Calculated properties

Crystal	Space group	Case	Theory	Remark	Result
bare Mo(110) slab	-	C atom (in CH3; bonded to 3 H, and to 3 Mo of the surface) of reacted AlMe2(OiPr) (split into C4H10AlO (on Mo) and CH3 (on Mo)), θ = 0.89 nm⁻²	r2SCAN on r2SCAN+rVV10 geometries	other products may be lower	Bader atomic charge q(C) in the electronic ground state -0.59 e; C Bader charge (core-hole state, incl. hole charge) -1.29 e; adsorbate Bader electron gain in the core-hole state (overstates charge transfer) 0.62
B2Co3Zr	R-3m, No. 166	after r2SCAN structural relaxation	PBEsol	-	average Fermi velocity 3.13 ×10⁵ m/s
gaseous YHEt2	-	name: diethylhydridoyttrium	ωB97M-V//ωB97X-D3(BJ)	-	contribution of carbon 2p atomic orbitals to the molecular orbital that loses an electron on vertical ionization 69 %; contribution of yttrium 4d atomic orbitals to the molecular orbital that loses an electron on vertical ionization 13 %; contribution of hydrogen 1s atomic orbitals to the molecular orbital that loses an electron on vertical ionization 7 %; contribution of carbon 2s atomic orbitals to the molecular orbital that loses an electron on vertical ionization 4 %; fraction of the vertically ionized orbital outside the occupied free-atom shells 4 %; RMS radius of the orbital vacated by vertical ionization 2.1 angstrom
gas-phase reaction Al(CH3CH(CH2)CH3)2(EtCp) → Al(EtCp) + CH3CH(CH3)CH2CH2CH(CH3)CH3	-	-	rev-vdW-DF2//PBE0-D3(BJ)	not checked against measurements	ΔH_rxn at 298 K 21.3 kJ mol⁻¹
wurtzite AlN with Sr on 12.5% of the cation sites and Ti on 12.5% of the cation sites	-	stress-free, one quasi-random Al36Sr6Ti6N48 cell	LDA	not checked against measurements	a 3.217 angstrom; unit-cell parameter c 5.074 angstrom
amorphous In-Zn mixed oxide with a molar In-to-Zn ratio of 1:1	-	O atom (bonded to 2 In and 2 Zn; 2.77 Å from the defect) at an O vacancy holding one H (charge -1; as H on metal; the missing O was bonded to 2 In and 1 Zn; nearest metals In at 1.6 Å, In at 1.8 Å, Zn at 2.3 Å, In at 3.2 Å and In at 3.3 Å)	HSE06 on r2SCAN geometries	such values missed their lab check; a learned potential made the glass; the structure isn't a minimum in HSE06; it may ionize in a larger cell; metals trap two of the electrons, and in HSE06 such forms are almost never as stable as charge +1	nuclear quadrupole coupling constant C_Q of ¹⁷O 2.88 MHz
Ru(0001) (clean surface)	-	trimethylaluminium adsorbed on a full inhibitor layer of bis(dimethylamino)dimethylsilane (bound by SiMe2(NMe2)2 → SiC6H17N2* + ½ H2; 1.9 per nm²), less one molecule per cell,, supercell area of 1.57 nm²	r2SCAN+rVV10	-	minimum Al(molecule)–Ru(surface) distance 2.50 angstrom; vertical position of the precursor's Al atom relative to the topmost non-hydrogen atom of the unperturbed layer, positive above -2.7 angstrom; net Bader charge of the adsorbed molecule 0.26 e
gas-phase electron-impact dissociative ionization NiHI + e⁻ → I⁺ + NiH + 2e⁻	-	-	r2SCAN-D4//ωB97X-D3(BJ)	not checked against measurements; includes a large, rough spin-orbit shift; an electronic state is unsure	thermochemical threshold at 0 K 12.97 eV
O⁻ production by DEA to gas-phase SO2Cl with SOCl as the neutral fragment	-	-	ωB97M-V//ωB97X-D3(BJ)	not checked against measurements	thermochemical threshold at 0 K 2.10 eV
N2H4 adsorbed on a free monolayer of h-BN	-	coverage 0.74 per nm², intact	ωB97M-V//r2SCAN+rVV10	not checked against measurements	E_slab+ads − E_slab − E_ads,free -0.25 eV
aqueous oxidation of the Si-H bond of Si(AsH2)(SiH3)(OH)-H (a cluster model of silicon with arsenic) by peracetic acid	-	oxidation by a one-step mechanism, 1 mol dm⁻³ etchant, 3 explicit water molecules added	PBE0-D3(BJ)/SMD//B3LYP-D4	this method missed its lab check; the change with temperature is unreliable	log10(k_Eyring/s⁻¹) per bond at 80 °C with 1 mol/L etchant -2.7
amorphous Si3N4 film surface with NH2 and NH site densities of 4.3 and 4.3 nm⁻², respectively	-	reaction [C2H3O2]* + MoOF4 → F* + [C2H3O2]MoOF3 at a full inhibitor layer of acetic acid (bound by AcOH + NH2* → C2H3O2* + NH3; 4.3 per nm²), less one molecule per cell,, supercell area of 1.16 nm²	rev-vdW-DF2//r2SCAN+rVV10	not checked against measurements; from a constrained structure, not a true saddle; its edge-sharing tetrahedra may be unusually reactive; one patch of a glass that a learned potential made; the slab has a lower form	transition-state energy relative to the separated reactants 0.68 eV; activation barrier relative to the adsorbed state 1.74 eV
reaction cyclo[CH(SiCl3)CHCHCHCH]* → cyclo[CH(SiCl2)CHCHCHCH]* + Cl* on Si-terminated C49-TiSi2(021) (axes a < c < b)	-	-	rev-vdW-DF2	DFT didn't follow the whole path	transition-state Si–Cl bond length for the bond being broken 2.16 angstrom; TS imaginary mode frequency with a frozen slab (absolute value) 94 cm^-1; net atomic Bader charges summed over the adsorbate in the transition state -2.51 e; zero-point energy correction to the forward activation energy -0.03 eV
gas-phase ion-pair formation e⁻ + Zr(OMe) → Zr⁺ + OCH3⁻ + e⁻	-	-	CCSD(T)//ωB97X-D3(BJ)	not checked against measurements; an atom's spin-orbit lowering may be too small	thermochemical threshold at 0 K 10.03 eV
Be2CaGe2	P4/nmm, No. 129	after r2SCAN structural relaxation	r2SCAN	-	a-axis ρ₀λ figure of merit in the constant-mean-free-path approximation 15.0 ×10⁻¹⁶ Ω m²; ρλ along the c axis at constant λ 124 ×10⁻¹⁶ Ω m²; constant-mean-free-path ρλ (harmonic mean over the three principal axes) 21.3 ×10⁻¹⁶ Ω m²
gas-phase dissociative ionization e⁻ + InMe2(CF3) → InMe(CF3) + CH3⁺ + 2 e⁻	-	-	CCSD(T)//ωB97X-D3(BJ)	not checked against measurements	thermochemical threshold at 0 K 12.54 eV